| Formula | Space group | Case | Theory | Remark | Result | experiment |
|---|---|---|---|---|---|---|
| CuAu2 | - | (001) film, about 11 Å thick, with Ag for the outermost Au | HISS | doubtful | density of states within about 0.2 eV of the Fermi level 0.254 states/eV per atom | - |
| Zn2Rh2Y | #127 | (100)-oriented surface, 10.8 Å film | HSE12 | - | density of states within about 0.2 eV of the Fermi level 0.319 states/eV per atom | - |
| ZrY2N3 | #164 | (10-10)-oriented surface, 5.8 Å film | vdW-DF3-opt2 | - | density of states within about 0.2 eV of the Fermi level 0.316 states/eV per atom | - |
| Ga2Ir2ScMg | #164 | - | HLE17 | - | density of states within about 0.2 eV of the Fermi level 0.308 states/eV per atom | - |
| La5NiTe2 | Pbam | (100) surface, 12.1 Å film | DFT (r2SCAN) | - | density of states within about 0.2 eV of the Fermi level 1.259 states/eV per atom | - |
| SnCu3 | #139 | (100)-oriented surface, 9.6 Å film | hybrid DFT (HSE06) | - | density of states within about 0.2 eV of the Fermi level 0.231 states/eV per atom | - |
| Pd2ErSi2 | #139 | - | PBEsol+SOC | - | density of states within about 0.2 eV of the Fermi level 1.626 states/eV per atom; largest spin moment on one atom 2.394 μB; largest orbital moment on one atom, in size 3.205 μB | ordered moment 8.8 μB (for Er) |
| AlGa2Y6 | #189 | (10-10)-oriented surface, 20.2 Å film | DFT (PBEsol) | - | density of states within about 0.2 eV of the Fermi level 1.403 states/eV per atom | - |
| Y3As2Bi | P-3m1 | - | DFT (r2SCAN) | - | density of states within about 0.2 eV of the Fermi level 0.158 states/eV per atom | - |
| W5Nb2 | #166 | - | rev-vdW-DF2 | - | density of states within about 0.2 eV of the Fermi level 0.416 states/eV per atom | - |
| TaHfGe | #139 | (001)-oriented surface, 14.6 Å film | WC | - | density of states within about 0.2 eV of the Fermi level 0.565 states/eV per atom | - |
| PdFe2Ti3 | - | (110) film, about 8 Å thick (on the ordered crystal's own axes), with Mn for the outermost Fe | DFT (PBEsol) | - | density of states within about 0.2 eV of the Fermi level 0.975 states/eV per atom | - |
| Ni2CeP2 | #139 | (100)-oriented surface, 7.8 Å film | DFT (r2SCAN) | - | density of states within about 0.2 eV of the Fermi level 0.712 states/eV per atom; spin polarisation near the Fermi level 15.80 %; largest spin moment on one atom 0.960 μB | - |
| Al2Zn2Ce | #139 | - | DFT (PBEsol) | doubtful: the average over energy may be far from the value at the Fermi level itself, and can even change the other way | density of states within about 0.2 eV of the Fermi level 2.052 states/eV per atom | - |
| IrLa2 | #164 | - | DFT (PBEsol) | - | density of states within about 0.2 eV of the Fermi level 0.826 states/eV per atom; mean Fermi velocity 4.009 10⁵ m/s | - |
| W2Zr2C3 | #166 | (11-20)-oriented surface, 4.7 Å film | DFT (r2SCAN) | - | density of states within about 0.2 eV of the Fermi level 0.447 states/eV per atom | - |